Ba4AsTe2I [I4/mmm] (on the lattice of Ba4SbTe2I) was studied in DFT-PBEsol, where its lowest optical phonon at the zone centre (negative if imaginary) equals 38.74 cm⁻¹.
Li2ScO6Cl [R-3] was studied in RPA@r²SCAN, where its formation energy equals -1.18 eV per atom.
Sc3Ru2In3 [P-62m] was studied in DFT-r2SCAN, where its volume equals 19.7 Å³ per atom.
Within HISS+SOC, In5NP3As [#44] (-3% uniaxial strain along [100], other dimensions held) is found to have a theoretical smallest direct gap of 0.817 eV, an energy relative to the unstrained cell of 10.12 meV/atom and a uniaxial stress, positive in tension of -4.765 GPa.
InSiS3 [#162] (-0.5% biaxial strain in the (0001) plane) was studied in r²SCAN+D3(BJ), where its volume equals 21.6 Å³ per atom.
PdAu2Zn [#119] (on the lattice of NiAu2Zn) was studied in DFT-r2SCAN (remark: without LO-TO splitting), where its highest zone-center phonon frequency equals 199 cm⁻¹.
Within DFT-HSE06, KRbTe [F-43m] is found to have a theoretical band gap of 2.78 eV.
Within AK13, Lu2TiO5 [C2/c] (remark: doubtful) is found to have a hole mass (harmonic mean over directions) of 3.467 m_e.
Within DFT-HSE06, La2InGe3Al4 [#38] is found to have a volume of 21.5 Å³ per atom.
ordered Ge0.25Si0.75 [#10] (-1.5% biaxial strain in the (010) plane) was studied in DFT-PBEsol (remark: doubtful: the gap is so narrow that the bands may be crossed or inverted), where its theoretical band gap equals 0.05 eV.
Sc2GeTe [#160] was studied in DFT-PBEsol, where its density of states within about 0.2 eV of the Fermi level equals 0.299 states/eV per atom, its mean Fermi velocity equals 4.106 10⁵ m/s, its shear modulus (Hill average) equals 35.46 GPa, its Young's modulus (Hill average) equals 91.54 GPa, its Drude plasma energy (mean over directions) equals 2.542 eV and its Drude plasma energy (in the basal plane) equals 2.320 eV.
Within DFT-PBEsol, MnPd2 [C2/m] (remark: not the ground state) is found to have a formation energy of -0.16 eV per atom.
Within DFT-HSE06, Mo2WH3 [Cmcm] is found to have a theoretical band gap of 0.00 eV.
MgZrTiO5 [Cmc21] was studied in HISS, where its theoretical band gap equals 5.82 eV.
Within PBEsol+D3(BJ), GeC [R-3m] (-1.5% biaxial strain in the (0001) plane, other dimensions held) is found to have an energy relative to the unstrained cell of 9.391 meV/atom and a mean in-plane stress, positive in tension of -7.775 GPa.
BaSn2O3 [#74] was studied in SevenNet-l3i5 (machine-learned potential) (remark: doubtful: it relaxed to a cell whose proportions differ from the given one's by over 8%), where its lowest optical phonon at the zone centre (negative if imaginary) equals 47.45 cm⁻¹.